Simulation summary

| crystal | case | theory | remark | result |
|---|---|---|---|---|
| Al vacancy near the interface of SiO2 on the polar faces of Al0.25Ga0.75N | depth 5.9 Å into Al0.25Ga0.75N from interface 1 (metal-face Al0.25Ga0.75N(0001)/SiO2 interface), bonded to 4 N | TASK | one site in one model; a metastable level in HSE06; the defect moves or rebonds away from this site; not converged with the cell's size; a broken-symmetry spin state; the same calculation in HSE06 missed its lab check | thermodynamic charge transition level ε(+2/+1) referenced to the Al0.25Ga0.75N valence band maximum 0.04 eV |
| N vacancy near the interface of Si3N4 on the polar faces of Al0.25Ga0.75N | d = 1.5 Å into a-Si3N4 from the metal-polar (0001) Al0.25Ga0.75N interface (#1), site coordinated by 1 Ga and 2 Si | hybrid DFT (HSE06) | one site in one model; the defect moves or rebonds away from this site; not converged with the cell's size; this method missed its lab check | thermodynamic charge transition level ε(+1/-1) referenced to the Al0.25Ga0.75N valence band maximum 2.48 eV; EC − Et (+1/-1, Al0.25Ga0.75N) 1.24 eV; +1/-1 trap level above the valence band edge of amorphous Si3N4 1.80 eV; separation between the amorphous Si3N4 conduction-band edge and the +1/-1 trap level, EC − Et 2.64 eV |
| near-interface N vacancy in Al2O3/Al0.25Ga0.75N(0001) | 0.9 Å into the Al0.25Ga0.75N from interface 2 (N-face (000-1) Al0.25Ga0.75N against Al2O3), site bonded to 1 Al + 3 Ga | HISS | one site in one model; the same calculation in HSE06 missed its lab check | thermodynamic charge transition level ε(+1/0) referenced to the Al0.25Ga0.75N valence band maximum 4.16 eV; thermodynamic charge transition level ε(0/-1) referenced to the Al0.25Ga0.75N valence band maximum 4.57 eV |